At the TASK level, MgCd2STeSe (C2/c) shows a CBM effective mass of 0.31 m0.
According to PBEsol, KLiNb2O6 (R3) (remark: doubtful) has a CBM effective mass of 2.10 m0.
At the PBEsol level, La3NOS2 (C2/m) shows a CBM effective mass of 0.98 m0.
At the r2SCAN+D4 level, Mg2CdHg2Te5 (C222) shows a CBM effective mass of 0.10 m0.
According to MS-B86bl, Cs2H2SSe (P-1) has a CBM effective mass of 0.44 m0.
At the rVV10 level, Ca6S2OCl6 (P-31m) shows a CBM effective mass of 0.76 m0.
According to rev-vdW-DF2, WMo2Se6 (Cm) (remark: doubtful) has a CBM effective mass of 0.58 m0.
According to PBEsol, Mg5S3TeSe (Imm2) (remark: doubtful) has a CBM effective mass of 0.31 m0.
At the rVV10 level, CdAt2 (R-3m) shows a CBM effective mass of 0.10 m0.
At the SCAN level, a 2D slab of PbAt2 (P6_3mc) (2L) shows a CBM effective mass of 0.19 m0.
At the PBEsol level, Cd2HgS2Se (Cmc2_1) shows a CBM effective mass of 0.05 m0.
According to r2SCAN, Ca3MgS3O (Amm2) has a CBM effective mass of 0.51 m0.